According to r²SCAN+rVV10, the reaction Mg-O + HF → Mg-F + H-O of one molecule with one Mg-O bond in MgAl2O4 glass (at one 2.01 Å bond picked for a low transition state, with the attacked Mg bonded to 5 O, and the leaving O to 2 Al and 1 Mg at angles of 98° and 151° to the bond, at the transition state) (remark: a learned potential made the glass; the attacked bond doesn't fully break) has an atoms-in-molecules (AIM) charge on the Mg undergoing attack of 1.69 e, a net atomic charge of the leaving O from Bader analysis of -1.62 e, a Bader charge q of the F from the incoming molecule of -0.83 e and a partial charge (Bader) on the transferred H of 0.71 e.